Simulation summary

Formula	Case	Functional	Remark	Ground-state q_Bader(Ru) [e]	Q_Bader of Ru (final state, incl. core-hole charge) [e]	Range of initial-state Ru 3d5/2 core-level shifts among like atoms (max − min) [eV]
H/Ru(0001) (1 ML, fcc hollow)	surface Ru atom (bonded to 2 H and 9 Ru, and to O of the adsorbate; level with the adsorbate-free surface's top heavy atom; one of 3 alike) beside reacted O2 (turned into HO2 (with H from the slab, on Ru)), coverage 0.99 per nm²	r²SCAN on r²SCAN+rVV10 geometries	other products may be lower	0.29	-0.03	0.09